{"compound": "TiLi2S3", "space_group": "R-3", "method": "r2SCAN", "calculated density [g/cm3]": 2.68, "energy relative to competing phases [meV/atom]": 7, "E_coh per atom [eV per atom]": 4.33}